Simulation summary

FeCo2Sn in P4/mmm
functional: LDA
remark: doubtful: it relaxed to a cell whose proportions differ from the given one's by over 8%
V/N: 12.3 Å^3/atom

Cd4Te3Se in P-43m, no. 215, +1.6% biaxial strain in the (001) plane
functional: bond-order (force field)
E_strain: 2.749 meV per atom
average in-plane stress (tensile positive): 0.848 GPa

cerium(III) oxyfluoride (CeOF) in P63/mmc, no. 194
functional: SevenNet-l3i5 (machine-learned potential)
E_form: -3.28 eV per atom

Zr2Pt3S3Se7 in P3m1
functional: HSE06+D3(BJ)
remark: doubtful: the smearing may have much effect on the result
theoretical Eg (direct): 0.957 eV

Mn4PtNi5 in C2/m
functional: BEEF-vdW
net magnetization: 1.75 μB per atom

Ga4Al3As7 in R3, no. 146, at 6 GPa
functional: LDA
remark: doubtful: the result may owe much to the strain of another method's geometry
harmonic mean of the directional hole effective masses: 0.175 m_0

Hg7S2Te5 in R3m, no. 160, at 2 GPa
functional: PBEsol
theoretical electronic band gap: 0.00 eV

MgCdCl2 in C2/m, no. 12
functional: HSE06
remark: doubtful
electron band mass: 0.16 m_0

Sr2MgTe3 in P-3m1, P3m1 order with 17% unlike pairs
functional: AM05
remark: doubtful: it includes the strain energy of another functional's geometry
E_form: -1.46 eV per atom

Cu2ZnZrSSe3 in P1, no. 1
functional: r2SCAN
V/N: 22.2 Å^3/atom

Hf4GaGeC2 in P-6m2
functional: MACE-MPA-0 (machine-learned potential)
remark: without LO-TO splitting
maximum zone-center phonon frequency (no LO-TO splitting): 452 cm^-1

YScMg6 in P4/mmm, no. 123
functional: r2SCAN
average DOS within approximately ±0.2 eV of the Fermi level: 0.855 states/eV per atom